First-principles data

PdYP (P6_3/mmc) was studied in DFT (r2SCAN), where its formation enthalpy equals -1.4 eV/atom.
Mg4La3Ca (Pmmm) was studied in DFT (r2SCAN), where its formation enthalpy equals -0.1 eV/atom.
Cu4In (Imma) was studied in DFT (r2SCAN), where its formation enthalpy equals 0.0 eV/atom.
Fe8TaSc3 (P3m1) was studied in DFT (r2SCAN), where its formation enthalpy equals -0.1 eV/atom.
Within DFT (r2SCAN), PuLiNaO3 (P2_1/m) is found to have a formation enthalpy of -2.6 eV/atom.
Within DFT (r2SCAN), Ga2CuPt4Y (R-3m) is found to have a formation enthalpy of -0.8 eV/atom.
Within r2SCAN+rVV10, C17H13ClCuN4O4 (P-1) is found to have a formation enthalpy of -0.2 eV/atom.
Within DFT (r2SCAN), BiCu2La5 (I4/mcm) is found to have a formation enthalpy of -0.4 eV/atom.
AgPd9Ti2 (P4/mmm) was studied in DFT (r2SCAN), where its formation enthalpy equals -0.5 eV/atom.
Within DFT (r2SCAN), NiB4 (Cm) is found to have a formation enthalpy of 0.0 eV/atom.
ZrMgSc4 (C2/m) was studied in DFT (r2SCAN), where its formation enthalpy equals 0.1 eV/atom.
SnPdNb2 (P2_1/m) was studied in DFT (r2SCAN), where its formation enthalpy equals -0.3 eV/atom.